| Compound | Symmetry | System | Theory | Specific surface energy [J m⁻²] |
|---|---|---|---|---|
| chalcopyrite AgGaSe2 | I-42d | (110) surface | r2SCAN meta-GGA | 0.3 |